Simulation summary

We ran RPBE//r2SCAN+rVV10 on the etch step (*Ge)Ge(OH)3 + H2O(g) + NH3(g) → *GeH + Ge(OH)4(g) + NH3(g) (H2O breaking the last Ge-Ge back bond, with NH3 as the proton's relay; once the site has reacted with 2 H2O) on H/Ge(111) at a coverage of one H on every top-layer Ge atom (supercell cross-section 1.25 nm²) (remark: r2SCAN+rVV10 missed its lab check on barriers) and found that its activation barrier (from the adsorbed state) is 1.14 eV, its transition-state energy (relative to the separated reactants) is 0.70 eV and its overall barrier (largest rise from any state to a later one, desorption included) is 1.14 eV. We ran rev-vdW-DF2//r2SCAN+rVV10 on the reaction O-H* + Si2Cl6 → O-Si(SiCl3)Cl2* + HCl (first ligand exchange; SiCl3 = trichlorosilyl) on α-quartz SiO<sub>2</sub>(0001) with 9.7 geminal silanol groups per nm² (periodic surface cell, 1.44 nm²) (remark: r2SCAN+rVV10 missed its lab check on barriers; a higher saddle may lie on the way; the saddle covers only part of the step) and found that its activation barrier (from the adsorbed state) is 0.96 eV, its transition-state energy (relative to the separated reactants) is 0.53 eV, its reverse barrier (from the adsorbed products) is 0.92 eV and its overall barrier (largest rise from any state to a later one, desorption included) is 0.96 eV. When the reaction N-H* + Sb(NMe2)3 → N-Sb(NMe2)2* + HNMe2 (first ligand exchange) on (0001) surface of β-Si<sub>3</sub>N<sub>4</sub> covered by 6.0 NH<sub>2</sub> and 6.0 NH per nm² (periodic surface cell, 1.50 nm²) is calculated with r2SCAN+rVV10 (remark: this method missed its lab check on barriers), the activation barrier (from the adsorbed state) is 0.85 eV, the transition-state energy (relative to the separated reactants) is 0.20 eV and the reverse barrier (from the adsorbed products) is 0.35 eV. We ran RPBE//r2SCAN+rVV10 on the etch step Cl2(g) → Cl (held as an anion, near the surface but with no covalent bond to it) + Cl (on the site's neighbour Si), with the surface's Si-Si parted, and Si-H formed (the first reaction of Cl2 near the Si-Si chain bond of (*Si)(*SiH)2SiH) on Si(110), with one H on each top Si atom (1.25 nm² cell) (remark: r2SCAN+rVV10 missed its lab check on barriers; a lower path may exist; another bond may react more easily; the path was followed in a higher electronic state) and found that its activation barrier (from the adsorbed state) is 0.77 eV, its transition-state energy (relative to the separated reactants) is 0.81 eV, its reverse barrier is 0.41 eV and its overall barrier (largest rise from any state to a later one) is 0.81 eV.